{"compound": "Ca3AuGe3", "space_group": "C2/m", "method": "HSE06 with spin-orbit coupling", "log10 of the conduction electron concentration in cm⁻³ at 300 K (HSE06)": 21.4}
{"compound": "Sc5GaTe4", "space_group": "I4/m", "method": "HSE06 with spin-orbit coupling", "log10 of the conduction electron concentration in cm⁻³ at 300 K (HSE06)": 21.46}